Relaxed structures from a DFT study of these cases:
- the (101)[010] symmetric tilt grain boundary in C11b MoSi2; pulled along its normal at 0 K with the lateral lattice held, 30-site bicrystal 3.2 Å across at its narrowest with boundaries 15 Å apart
- a perfect crystal of C11b MoSi2; pulled normal to (101) at 0 K with the lateral lattice held and no shear, in its smallest cell

They can include metastable forms, forms that only their symmetry keeps from distorting, and reference structures, such as a clean host or a free molecule. Many lattices were held, and may come from another functional. Learned potentials proposed many of the starting structures, and made any amorphous part.

A periodic cell (10 Mo and 20 Si atoms), relaxed in RPBE with the lattice held, which leaves a tensile stress of 35.2 GPa along z:
30
Lattice="3.2325 0 0 -1.6163 4.2647 0 0 0 34.8004" pbc="T T T"
Si 1.606 1.305 1.274
Si 1.606 3.691 2.285
Mo -0.011 1.861 3.544
Si 1.606 0.044 4.694
Si 1.606 2.436 5.776
Mo -0.01 0.621 6.954
Si -0.009 3.068 8.132
Si 1.607 1.183 9.223
Mo 1.607 3.63 10.395
Si -0.008 1.815 11.58
Si -0.008 4.21 12.662
Mo 1.609 2.394 13.802
Si -0.007 0.563 15.082
Si -0.008 2.945 16.101
Mo 1.61 1.108 17.389
Si -0.007 2.946 18.683
Si -0.007 0.564 19.701
Mo 1.609 2.395 20.982
Si -0.007 4.212 22.122
Si -0.007 1.816 23.203
Mo 1.608 3.63 24.388
Si 1.607 1.184 25.561
Si -0.008 3.069 26.652
Mo -0.009 0.621 27.829
Si 1.607 2.435 29.008
Si 1.606 0.043 30.089
Mo -0.01 1.858 31.238
Si 1.606 3.689 32.499
Si 1.607 1.304 33.51
Mo -0.01 3.143 34.794

A periodic cell (1 Mo and 2 Si atoms), relaxed in r2SCAN with the lattice held, which leaves a tensile stress of 0.1 GPa along z:
3
Lattice="0 -1.2141 2.9647 3.2037 0 0 1.6018 4.2267 0" pbc="T T T"
Mo 0 0 0
Si 3.204 2.426 0.994
Si 1.602 0.586 1.971

A periodic cell (1 Mo and 2 Si atoms), relaxed in r2SCAN with the lattice held, which leaves a tensile stress of 12.3 GPa along z:
3
Lattice="0 -1.2141 3.0537 3.2037 0 0 1.6018 4.2267 0" pbc="T T T"
Mo 0 0 0
Si 3.204 2.429 1.028
Si 1.602 0.584 2.025

A periodic cell (1 Mo and 2 Si atoms), relaxed in r2SCAN with the lattice held, which leaves a tensile stress of 22.3 GPa along z:
3
Lattice="0 -1.2141 3.1426 3.2037 0 0 1.6018 4.2267 0" pbc="T T T"
Mo 0 0 0
Si 3.204 2.431 1.063
Si 1.602 0.581 2.08

A periodic cell (1 Mo and 2 Si atoms), relaxed in r2SCAN with the lattice held, which leaves a tensile stress of 30.1 GPa along z:
3
Lattice="0 -1.2141 3.2315 3.2037 0 0 1.6018 4.2267 0" pbc="T T T"
Mo 0 0 0
Si 3.204 2.434 1.098
Si 1.602 0.578 2.134

A periodic cell (1 Mo and 2 Si atoms), relaxed in r2SCAN with the lattice held, which leaves a tensile stress of 36.0 GPa along z:
3
Lattice="0 -1.2141 3.3205 3.2037 0 0 1.6018 4.2267 0" pbc="T T T"
Mo 0 0 0
Si 3.204 2.437 1.134
Si 1.602 0.576 2.186

A periodic cell (1 Mo and 2 Si atoms), relaxed in r2SCAN with the lattice held, which leaves a tensile stress of 40.1 GPa along z:
3
Lattice="0 -1.2141 3.4094 3.2037 0 0 1.6018 4.2267 0" pbc="T T T"
Mo 0 0 0
Si 3.204 2.439 1.172
Si 1.602 0.573 2.238

A periodic cell (1 Mo and 2 Si atoms), relaxed in r2SCAN with the lattice held, which leaves a tensile stress of 42.6 GPa along z:
3
Lattice="0 -1.2141 3.4984 3.2037 0 0 1.6018 4.2267 0" pbc="T T T"
Mo 0 0 0
Si 3.204 2.44 1.214
Si 1.602 0.572 2.284

A periodic cell (1 Mo and 2 Si atoms), relaxed in r2SCAN with the lattice held, which leaves a tensile stress of 43.7 GPa along z:
3
Lattice="0 -1.2141 3.5873 3.2037 0 0 1.6018 4.2267 0" pbc="T T T"
Mo 0 0 0
Si 3.204 2.441 1.26
Si 1.602 0.571 2.327

A periodic cell (1 Mo and 2 Si atoms), relaxed in r2SCAN with the lattice held, which leaves a tensile stress of 43.6 GPa along z:
3
Lattice="0 -1.2141 3.6762 3.2037 0 0 1.6018 4.2267 0" pbc="T T T"
Mo 0 0 0
Si 3.204 2.443 1.313
Si 1.602 0.57 2.363

A periodic cell (1 Mo and 2 Si atoms), relaxed in r2SCAN with the lattice held, which leaves a tensile stress of 42.9 GPa along z:
3
Lattice="0 -1.2141 3.7652 3.2037 0 0 1.6018 4.2267 0" pbc="T T T"
Mo 0 0 0
Si 3.203 2.445 1.369
Si 1.602 0.568 2.397

A periodic cell (1 Mo and 2 Si atoms), relaxed in r2SCAN with the lattice held, which leaves a tensile stress of 42.1 GPa along z:
3
Lattice="0 -1.2141 3.8541 3.2037 0 0 1.6018 4.2267 0" pbc="T T T"
Mo 0 0 0
Si 3.203 2.448 1.418
Si 1.602 0.564 2.436

A periodic cell (1 Mo and 2 Si atoms), relaxed in r2SCAN with the lattice held, which leaves a tensile stress of 43.7 GPa along z:
3
Lattice="0 -1.2141 3.6318 3.2037 0 0 1.6018 4.2267 0" pbc="T T T"
Mo 0 0 0
Si 3.204 2.442 1.286
Si 1.602 0.571 2.346

A periodic cell (1 Mo and 2 Si atoms), relaxed in r2SCAN with the lattice held, which leaves a tensile stress of 43.7 GPa along z:
3
Lattice="0 -1.2141 3.654 3.2037 0 0 1.6018 4.2267 0" pbc="T T T"
Mo 0 0 0
Si 3.204 2.443 1.297
Si 1.602 0.57 2.357

A periodic cell (1 Mo and 2 Si atoms), relaxed in PBEsol with the lattice held, which leaves a tensile stress of 0.5 GPa along z:
3
Lattice="0 -1.2116 2.9585 3.197 0 0 1.5985 4.2178 0" pbc="T T T"
Mo 0 0 0
Si 3.197 2.42 0.991
Si 1.598 0.586 1.968

A periodic cell (1 Mo and 2 Si atoms), relaxed in PBEsol with the lattice held, which leaves a tensile stress of 12.5 GPa along z:
3
Lattice="0 -1.2116 3.0472 3.197 0 0 1.5985 4.2178 0" pbc="T T T"
Mo 0 0 0
Si 3.197 2.422 1.025
Si 1.598 0.585 2.023

A periodic cell (1 Mo and 2 Si atoms), relaxed in PBEsol with the lattice held, which leaves a tensile stress of 22.2 GPa along z:
3
Lattice="0 -1.2116 3.136 3.197 0 0 1.5985 4.2178 0" pbc="T T T"
Mo 0 0 0
Si 3.197 2.424 1.058
Si 1.598 0.583 2.078

A periodic cell (1 Mo and 2 Si atoms), relaxed in PBEsol with the lattice held, which leaves a tensile stress of 29.8 GPa along z:
3
Lattice="0 -1.2116 3.2248 3.197 0 0 1.5985 4.2178 0" pbc="T T T"
Mo 0 0 0
Si 3.197 2.426 1.091
Si 1.598 0.58 2.133

A periodic cell (1 Mo and 2 Si atoms), relaxed in PBEsol with the lattice held, which leaves a tensile stress of 35.4 GPa along z:
3
Lattice="0 -1.2116 3.3135 3.197 0 0 1.5985 4.2178 0" pbc="T T T"
Mo 0 0 0
Si 3.197 2.428 1.125
Si 1.598 0.578 2.189

A periodic cell (1 Mo and 2 Si atoms), relaxed in PBEsol with the lattice held, which leaves a tensile stress of 39.3 GPa along z:
3
Lattice="0 -1.2116 3.4023 3.197 0 0 1.5985 4.2178 0" pbc="T T T"
Mo 0 0 0
Si 3.197 2.43 1.159
Si 1.598 0.577 2.243

A periodic cell (1 Mo and 2 Si atoms), relaxed in PBEsol with the lattice held, which leaves a tensile stress of 41.7 GPa along z:
3
Lattice="0 -1.2116 3.491 3.197 0 0 1.5985 4.2178 0" pbc="T T T"
Mo 0 0 0
Si 3.197 2.431 1.194
Si 1.599 0.575 2.297
